First-principles data

1. spinel MgSc2Se4 [Fd-3m]: r2SCAN ρ 4.09 g cm⁻³, ΔE vs. competing phases -6 meV atom⁻¹, atomization energy per atom 4.67 eV/atom
2. SrNi(SeO4)2 (10-14) surface [R-3]: r2SCAN+U ionization energy 7.88 eV
3. cesium strontium cadmium iodide Cs2SrCdI6 [P-3m1]: HSE06 computed bandgap energy 3.25 eV
4. rhodium sulfide Rh2S3 [R-3c]: r2SCAN formation energy -0.63 eV/atom [lab value: Rh2S3 (Pbcn): formation enthalpy -262.47 kJ/mol (298 K)]
5. Li2V3O5 [P41]: r2SCAN+U maximum altermagnetic splitting ΔE_max 0.19 eV, mean altermagnetic band splitting 0.036 eV, E(lowest non-altermagnetic order) − E(lowest altermagnetic order) 24.1 meV per magnetic atom
6. Ba-In compound BaIn2 [Imma]: r2SCAN shear modulus μ 25 GPa, modulus of elasticity 60 GPa
7. lanthanum niobium gallium boride LaNb3Ga2B4 [P-6m2]: r2SCAN ρ 7.21 g cm⁻³, ΔE vs. competing phases 256 meV atom⁻¹, atomization energy per atom 5.94 eV/atom, DOS(EF) 0.61 per eV per atom
8. copper nickel platinum oxide CuNi2PtO5 [Cmcm]: r2SCAN+U computed bandgap energy 0.00 eV
9. lanthanum vanadium manganese boride LaVMnB6 [Imm2], double counting: fixed, bands: r2scan, kelvin: 600: r2SCAN+DMFT at 600 K with a fixed double counting, paramagnetic gap in the paramagnetic DMFT spectral function 0.0 eV, largest unscreened (instantaneous) local moment along one axis within DMFT 2.04 Bohr magnetons
10. Y5C3P [P2/m]: r2SCAN formation energy -0.70 eV/atom
11. Sc-Fe-Al compound ScFeAl2 [Cmcm]: r2SCAN shear modulus μ 49 GPa, modulus of elasticity 127 GPa
12. Sc-Ti-Mn compound ScTi4Mn2 [I4/mmm], (1 1 0)-oriented surface: PBEsol surface energy 2.02 J/m^2
13. zirconium manganese silicide ZrMnSi2 [Immm]: r2SCAN site magnetic moment (max.) 2.45 Bohr magnetons, spontaneous magnetization 0.00 T, magnitude of the spin polarisation P at the Fermi energy 0.00 %, energy gain of the FM state over the most stable alternative spin configuration -40 meV per magnetic atom
14. calcium niobium oxide Ca6NbO8 [Fm-3m]: r2SCAN+DMFT at 600 K, paramagnetic largest unscreened (instantaneous) local moment along one axis within DMFT 1.46 Bohr magnetons, DMFT long-time local moment along one axis in the paramagnetic state, maximum over sites 0.87 Bohr magnetons
15. Tb3V [Pnma]: r2SCAN (remark: 4f levels left out) computed bandgap energy 0.00 eV
16. protactinium molybdenum oxide PaMoO4 [I41md]: r2SCAN ρ 7.88 g cm⁻³, ΔE vs. competing phases 108 meV atom⁻¹, atomization energy per atom 6.82 eV/atom